As measured, ScCu (Pm-3m) has a = 3.256 Å (CsCl type, 298 K). At the GGA-PBE level, B2 ScCu [Pm-3m] shows an a-axis lattice constant of 3.258 Å, a calculated density of 5.209 g/cm^3, a mean nearest-neighbour distance of 2.822 Å and a mean separation ⟨d⟩ between copper and its 8 closest neighbors of 2.822 Å.
According to PBE+D3(BJ), the tantalum tin selenide TaSnSe4 [#10] has an a-axis lattice constant of 5.902 Å, a unit-cell edge length b of 3.628 Å, a unit-cell edge length c of 6.765 Å, a calculated density of 7.058 g/cm^3, a conventional unit cell angle β of 91.25 deg and a mean interlayer distance of 5.901 Å.
At the r²SCAN level, niobium-site molybdenum in tantalum niobium carbide TaNbC2 [#12] (dopant: Mo, 25%) shows an a-axis lattice constant of 10.43 Å, a unit-cell edge length b of 3.150 Å, a unit-cell edge length c of 5.487 Å, an average nearest-neighbor distance at the 6-coordinate dopant site of 2.247 Å and a relative change in volume per atom of -0.779 %.
At the GGA-PBEsol level, tin-site aluminum (site 2 of 2) in tin silicide SnSi4 [#8] (1 of 6 replaced) shows an a-axis lattice constant of 6.861 Å, a unit-cell edge length b of 3.968 Å, a unit-cell edge length c of 16.56 Å, an average nearest-neighbor distance at the 4-coordinate dopant site of 2.418 Å and a relative change in volume per atom of -1.341 %.